| formula | symmetry | method | volume [Å³/atom] |
|---|---|---|---|
| Mg₃Co₄Al₈ | Fm3̄m, #225 | r2SCAN meta-GGA | 14.1 |
| La₃Al | I4/mmm, #139 | DFT (PBEsol) | 28.7 |
| ScIrV₂O₈ | Pnnm, #58 | r²SCAN+U | 12.5 |
| Zr₁₅N₁₆ | Pmma, #51 | r2SCAN meta-GGA | 12.4 |
| C14 W₂Ni₃Si | - | r2SCAN meta-GGA | 12.0 |
| KCN | Pmmn | r2SCAN meta-GGA | 22.6 |
| K₂CaTaAs₃ | Pnma, #62 | r2SCAN meta-GGA | 31.1 |
| Na₃Ba₄O₂ | P4₂/mnm, #136 | r2SCAN meta-GGA | 42.1 |
| SrMg5P4 | P-3m1 | HSE06 hybrid DFT | 21.2 |
| MgCoN | P4₂/mmc, #131 | r2SCAN meta-GGA | 12.2 |
| AcScS₃ | Pnma, #62 | r²SCAN+rVV10 | 23.7 |
| Ca19Pb3HgSn6As8Se16 | R-3m | r²SCAN+rVV10 | 26.8 |
| Pr₂PdSn₆ | Cmmm, #65 | r2SCAN meta-GGA | 26.7 |
| Bi₃Ti₃O₁₁ | Pn3̄, #201 | r2SCAN meta-GGA | 11.8 |
| Mg₃WO₆ | P2₁/c, #14 | r²SCANh | 10.1 |
| Cu11Mg4Sn4SbTe20 | I-42m | r²SCAN+rVV10 | 29.1 |